O_i near the interfaces of HfO2 with a SiO2 interlayer on Si(110), 1.6 Å into the amorphous HfO2 from interface 3, the second interface of SiO2 with HfO2, bonded to 2 Hf + 1 O at charge 0, bonded to 3 Hf at charge -2, Fermi level at the VBM of Si, against O2 molecules | HISS (remark: one site in one model; the defect moves or rebonds away from this site; not checked against measurements) | E^f (q = -2) 0.47 eV
interstitial H in amorphous In-Ti-O with an In/Ti atomic ratio of 5/1, averaged over sites, E_F = CBM, ½H2 reference | HSE06 (relaxed in HSE06) (remark: a learned potential made the glass; not checked against measurements; single trapped electrons weren't searched, and may be lower in hybrids; some of its traps are shallow in r2SCAN, and may ionise in a larger cell) | defect formation energy E^f[X^q] for q = -1 0.39 eV
N(CH3)2-precovered (3.6 nm⁻²), Al-terminated Al3Ti(110) with adsorbed Al(CH3)2, slab cell with a surface area of 1.4 nm² | r2SCAN+rVV10//rev-vdW-DF2 (remark: the same calculation in rev-vdW-DF2 missed its lab check on clean surfaces; the layer rearranges into a higher form than its reference, and a lower one may exist; an adsorbed state may be short-lived) | formation energy (reference species: Al(s), CH4(g), H2(g)) 0.89 eV | shift in adsorption energy vs. the clean surface (positive if weaker) 0.39 eV
interstitial O near the interface of amorphous Al2O3 on amorphous InGa3Zn2O8, 0.8 Å into the amorphous InGa3Zn2O8 from interface 1, bonded to 1 O + 1 Zn at charge +1, bonded to 1 Al + 1 Ga + 1 Zn at charge -2, Fermi level at the VBM of amorphous InGa3Zn2O8, against O2 molecules | hybrid DFT (HSE06) (remark: one site in one model; includes a wider rearrangement of the stack; the defect moves or rebonds away from this site; its depth differs with its charge; not checked against measurements) | E^f (q = -1) 3.70 eV